DFT results

SevenNet-0 (machine-learned potential) run on MnP (manganese monophosphide) in Pnma, no. 62, (1 0 0) facet, d_slab = 10.4 Å finished: surface energy = 1.90 J/m2